Computed values

1. monoclinic BiNi2BP2O10 (P2_1/m): r2SCAN+U bulk elastic modulus 121 GPa
2. cubic Li2Pd3B (P4_332): r2SCAN meta-GGA plasma frequency anisotropy ω_p,mid/ω_p,max along the principal axes 1, fraction of incident solar radiation absorbed by a flat surface 39 %, light transmittance τ_v of a layer of thickness 10 nm under daylight illumination 27 %, plasmonic figure of merit −ε′/ε″ at 633 nm 0.116, reflectivity at 633 nm 53 %, reflectance difference between polarizations at 633 nm 0 points
3. double perovskite La2ZnRhO6: r2SCAN meta-GGA formation enthalpy -2.51 eV atom⁻¹
4. orthorhombic MgCr2B6 (Immm): r2SCAN meta-GGA V/N 8.9 Å³ per atom
5. (0001)-oriented rhombohedral CdMn2SnO6 surface (R3): r2SCAN meta-GGA surface energy per unit area 0.83 J/m^2
6. Sc2WO6 (P42/mnm): r2SCAN with independent particles and HSE06's gap, where absorption reaches 1 per μm (remark: 0.46 eV above the gap) threshold energy hν for an absorption coefficient of 1 per micron 4.41 eV
7. orthorhombic V2Cu (Immm): r2SCAN meta-GGA calculated band gap E_g 0.00 eV
8. Ba2AmZrO6 (P4/mmm): r2SCAN meta-GGA formation enthalpy -3.30 eV atom⁻¹
9. orthorhombic AuTlSb (Pna2_1): r2SCAN meta-GGA V/N 26.8 Å³ per atom
10. γ-nickel: r2SCAN meta-GGA formation enthalpy 0.00 eV atom⁻¹
11. La2Ni3Ga (R-3m): r2SCAN, with independent particles extinction coefficient κ of the film at a wavelength of 193 nm 1.78, index of refraction of the film at 193 nm 1.10, layer thickness d (OD = 3, λ = 193 nm) 63 nm
12. monoclinic ordered LaI1.5Cl1.5 (Cm): r2SCAN meta-GGA bulk elastic modulus 14 GPa
13. tetragonal Li2InAlSe4 (I-4): HSE06 hybrid DFT calculated smallest direct gap 3.22 eV
14. triclinic LiGeSbSe3 (P1): HSE06 hybrid DFT calculated smallest direct gap 0.76 eV
15. monoclinic Bi2MgMnO6 (P2_1/c): r2SCAN+U total magnetic moment per atom 0.00 μB/atom
16. rhombohedral ordered ZnTe0.25S0.75 (R3m): DD-r2SCANH with spin-orbit coupling minimum direct energy gap less the fundamental gap with the dielectric-dependent hybrid DD-r²SCANH 0.00 eV